Calculated properties

Q: What does SevenNet-0+D3(BJ) (machine-learned potential) give for ZrP2O6F2 (space group P-3m1, no. 164) (+3% biaxial strain parallel to (0001))?
A: The energy relative to the unstrained structure is 13.53 meV atom⁻¹ and the avg. in-plane stress (+ = tension) is 5.475 GPa.

Q: What does vdW-DF3-opt2 give for wurtzite BP (space group P63mc, no. 186) (+0.8% axial strain in the [11-20] direction)?
A: The energy relative to the unstrained structure is 0.897 meV atom⁻¹ and the uniaxial normal stress (compression negative) is 3.094 GPa.

Task: estimate the GFN1-xTB (tight binding) result for B4N3P (space group Cm, no. 8) (-0.5% biaxial strain parallel to (001)).
Answer: energy relative to the unstrained structure 0.779 meV atom⁻¹ and avg. in-plane stress (+ = tension) -3.410 GPa

Task: estimate the SOGGA result for Ag10PtAu (space group Fmmm, no. 69) (+3% biaxial strain parallel to (100)) (remark: doubtful).
Answer: energy relative to the unstrained structure 18.28 meV atom⁻¹

Task: estimate the GFN1-xTB (tight binding) result for Sn2Si7C (space group R3m, no. 160) (+0.75% biaxial strain parallel to (0001)).
Answer: energy relative to the unstrained structure 1.094 meV atom⁻¹ and avg. in-plane stress (+ = tension) 1.180 GPa

Task: estimate the MACE-MPA-0 (machine-learned potential) result for HgZnSeS (space group Cc, no. 9) (-1.2% axial strain in the [010] direction).
Answer: energy relative to the unstrained structure 0.588 meV atom⁻¹ and uniaxial normal stress (compression negative) -0.626 GPa

Q: What does GFN1-xTB (tight binding) give for face-centered cubic Pt (+1% axial strain in the [001] direction)?
A: The energy relative to the unstrained structure is 0.167 meV atom⁻¹ and the uniaxial normal stress (compression negative) is 0.291 GPa.

Q: What does SevenNet-0 (machine-learned potential) give for CsLiMnTe2 (space group I-4m2) (-0.8% biaxial strain in the (001) plane) (remark: not the ground state)?
A: The energy relative to the unstrained structure is 0.404 meV atom⁻¹ and the avg. in-plane stress (+ = tension) is -0.235 GPa.

Q: What does PET-MAD-S 1.6 (machine-learned potential) give for InAl4N5 (space group Imm2, no. 44) (-3% biaxial strain parallel to (001))?
A: The energy relative to the unstrained structure is 18.53 meV atom⁻¹ and the avg. in-plane stress (+ = tension) is -9.074 GPa.

Task: estimate the DFT-r2SCAN result for In2GaAsSb2 (space group P3m1) (+1.5% biaxial strain in the (0001) plane).
Answer: energy relative to the unstrained structure 4.538 meV atom⁻¹ and avg. in-plane stress (+ = tension) 1.532 GPa

Q: What does PET-OMAD-S (machine-learned potential) give for Ag2CuSiTe4 (space group I-42m, no. 121) (ε = +3% along [001], all other strain components zero)?
A: The energy relative to the unstrained structure is 5.705 meV atom⁻¹ and the uniaxial normal stress (compression negative) is 2.134 GPa.

Q: What does PET-OMat-S (machine-learned potential) give for delta-WN (space group P-6m2) (+1.5% shear strain between [0001] and [1-100])?
A: The energy relative to the unstrained structure is 0.381 meV atom⁻¹ and the shear stress τ is 1.116 GPa.

Q: What does DFT-r2SCAN give for monoclinic AlNbO4 (+2% biaxial strain parallel to (001))?
A: The energy relative to the unstrained structure is 11.16 meV atom⁻¹ and the avg. in-plane stress (+ = tension) is 7.330 GPa.

Task: estimate the DFT-PBEsol result for Si3GeSn2 (space group P3m1, no. 156) ((0001) plane strained biaxially by -2.25%, remaining dimensions unchanged).
Answer: energy relative to the unstrained structure 13.52 meV atom⁻¹ and avg. in-plane stress (+ = tension) -4.030 GPa

Q: What does DFT-PBEsol give for Pb4SSe2Te (space group R3m, no. 160) ((11-20) plane strained biaxially by +3%, remaining dimensions unchanged)?
A: The energy relative to the unstrained structure is 17.34 meV atom⁻¹ and the avg. in-plane stress (+ = tension) is 2.738 GPa.

Q: What does vdW-DF2 give for BeZnTe2 (space group Pmn21, no. 31) (+1.2% axial strain in the [001] direction)?
A: The energy relative to the unstrained structure is 0.596 meV atom⁻¹ and the uniaxial normal stress (compression negative) is 0.593 GPa.

Task: estimate the DFT-PBEsol result for LiSn2I5 (space group C2, no. 5) (ε = +2% along [100], all other strain components zero).
Answer: energy relative to the unstrained structure 0.987 meV atom⁻¹ and uniaxial normal stress (compression negative) 0.403 GPa

Task: estimate the PET-MAD-S 1.6 (machine-learned potential) result for Al2TeSe4 (space group I4/m) (+2% biaxial strain in the (001) plane).
Answer: energy relative to the unstrained structure 2.495 meV atom⁻¹ and avg. in-plane stress (+ = tension) 0.700 GPa

Q: What does PET-OMat-S (machine-learned potential) give for MnAl5 (space group P-62m, no. 189) (+0.5% biaxial strain parallel to (0001))?
A: The energy relative to the unstrained structure is 0.424 meV atom⁻¹ and the avg. in-plane stress (+ = tension) is 0.877 GPa.

Q: What does vdW-DF3-opt2 give for GeTe2 (space group Pbcn) (+2.25% shear strain between [100] and [001])?
A: The energy relative to the unstrained structure is 1.116 meV atom⁻¹ and the shear stress τ is 0.502 GPa.

Q: What does PET-OMat-S (machine-learned potential) give for La4O (space group Pm-3m, no. 221) (-1.6% biaxial strain parallel to (110))?
A: The energy relative to the unstrained structure is 3.975 meV atom⁻¹ and the avg. in-plane stress (+ = tension) is -1.431 GPa.

Task: estimate the PET-MAD-S 1.6 (machine-learned potential) result for GaAl4P5 (space group I-4, no. 82) ((110) plane strained biaxially by +1%, remaining dimensions unchanged).
Answer: energy relative to the unstrained structure 2.321 meV atom⁻¹ and avg. in-plane stress (+ = tension) 1.804 GPa

Task: estimate the DFT-PBEsol result for CsYIn2I4Br2 (space group P1, no. 1) (+1% axial strain in the [001] direction).
Answer: energy relative to the unstrained structure 0.088 meV atom⁻¹ and uniaxial normal stress (compression negative) 0.059 GPa

Task: estimate the PET-OMat-S (machine-learned potential) result for Na2ThAs2 (space group P-3m1) (+2.4% biaxial strain in the (11-20) plane).
Answer: energy relative to the unstrained structure 7.275 meV atom⁻¹ and avg. in-plane stress (+ = tension) 1.718 GPa